RPBE//rev-vdW-DF2 run on conversion of adsorbed W(OH)F4 and adsorbed hydrogen into adsorbed WF4 and adsorbed H2O on W(110) (remark: the saddle is only one stage's, and another may be higher; DFT didn't follow the whole path) finished: activation energy E_a (reference: reactants adsorbed separately) = 1.80 eV
rev-vdW-DF2 run on surface reaction hfac(ads) + N2H4(ads) → Hhfac(ads) + NH2NH(ads) on Ir(111), Hhfac: hexafluoroacetylacetone (enol), hfac: hexafluoroacetylacetonate (remark: this method missed its lab check; a lower minimum lies just before the saddle; the top lies below the separated reactants or products) finished: activation energy E_a (reference: reactants adsorbed separately) = -0.10 eV
optB88-vdW//rev-vdW-DF2 run on the reaction CH3N(CH2)CH3* + O* → CH3N(CH)CH3* + OH* on Ru(0001) (remark: the same calculation in rev-vdW-DF2 missed its lab check) finished: activation energy E_a (reference: reactants adsorbed separately) = 1.52 eV
optB88-vdW//rev-vdW-DF2 run on reaction CuCl* + H* → Cu* + HCl* on Al-terminated θ-CuAl2(001) (remark: the same calculation in rev-vdW-DF2 missed its lab check; a lower minimum lies just before the saddle) finished: activation energy E_a (reference: reactants adsorbed separately) = 1.70 eV
optB88-vdW//rev-vdW-DF2 run on reaction of adsorbed AlCl with adsorbed H to form adsorbed Al and adsorbed HCl on Al-terminated Al3Ti(110) (remark: the same calculation in rev-vdW-DF2 missed its lab check) finished: activation energy E_a (reference: reactants adsorbed separately) = 2.02 eV
RPBE//rev-vdW-DF2 run on the reaction NH3* + Cl* → NH2* + HCl* on Mo/N-terminated β-Mo2N(001) (remark: the program warned about an electronic state) finished: activation energy E_a (reference: reactants adsorbed separately) = 1.76 eV
optB88-vdW//rev-vdW-DF2 run on conversion of adsorbed Rh(CH3)(CO)2 and adsorbed hydrogen into adsorbed Rh(CO)2 and adsorbed CH4 on Rh(111) (remark: the same calculation in rev-vdW-DF2 missed its lab check) finished: activation energy E_a (reference: reactants adsorbed separately) = 0.90 eV
optB88-vdW//rev-vdW-DF2 run on cyclo[C(CC)CCH(O)CHCHCH]* + O* → cyclo[C(CC)CCH(O)CCHCH]* + OH* on Mo(111) (remark: the same calculation in rev-vdW-DF2 missed its lab check) finished: activation energy E_a (reference: reactants adsorbed separately) = 1.83 eV
RPBE//rev-vdW-DF2 run on the reaction CH2CHCHCHCHCHCC* + O* → CHCHCHCHCHCHCC* + OH* on Cu(111) finished: activation energy E_a (reference: reactants adsorbed separately) = 1.27 eV
r2SCAN+rVV10//rev-vdW-DF2 run on H2* + F* → HF* + H* on an N/Ti-terminated TiN(100) slab (remark: the same calculation in rev-vdW-DF2 missed its lab check; freeing the products takes more than this barrier; DFT didn't follow the whole path; a reactant or product has no intact minimum) finished: activation energy E_a (reference: reactants adsorbed separately) = 1.56 eV
RPBE//rev-vdW-DF2 run on elementary step Al(CH3)3Cl* + Ta(CH3)3Cl* → Ta(CH3)4Cl* + Al(CH3)2Cl* on Al-terminated Al3Ta(110) (remark: only an estimate, as no saddle converged) finished: activation energy E_a (reference: reactants adsorbed separately) = 1.54 eV
rev-vdW-DF2 run on conversion of adsorbed CH3N(CH3)CH2CHN(CH3)CH3 and adsorbed oxygen into adsorbed CH3N(CH3)CHCHN(CH3)CH3 and adsorbed OH on Co(0001) (remark: this method missed its lab check) finished: activation energy E_a (reference: reactants adsorbed separately) = 1.12 eV
rev-vdW-DF2 run on PtCl2(CO)2_ads + H_ads → PtCl(CO)2_ads + HCl_ads over PtSi(011) with Si termination (cell axes b < a < c) (remark: this method missed its lab check; a pose with a barely broken bond is lower; further bonds break past the saddle) finished: activation energy E_a (reference: reactants adsorbed separately) = 0.86 eV
rev-vdW-DF2 run on the reaction TiF4* + SiCl3* → TiF3* + SiCl3F* on Si-terminated C54-TiSi2(111) (remark: this method missed its lab check; a lower path, on which other bonds change too, may exist; further bonds break past the saddle) finished: activation energy E_a (reference: reactants adsorbed separately) = 1.45 eV
rev-vdW-DF2 run on surface reaction AlH(CH3)2Br* + TiBr3* → Ti(CH3)Br3* + AlH(CH3)Br* on the Al-terminated γ-TiAl(110) surface (remark: this method missed its lab check; a bond is so stretched that an adsorbate may be little more than its pieces; the path may rise further; the barrier may be far too high, as the path may not begin at the reactant's lowest pose; only an estimate, as no saddle converged) finished: activation energy E_a (reference: reactants adsorbed separately) = 0.37 eV
r2SCAN+rVV10//rev-vdW-DF2 run on the reaction Sc(C2H5)Cp2* + H* → ScCp2* + C2H6* on Al/Sc-terminated Al3Sc(111) (remark: the same calculation in rev-vdW-DF2 missed its lab check) finished: activation energy E_a (reference: reactants adsorbed separately) = 1.09 eV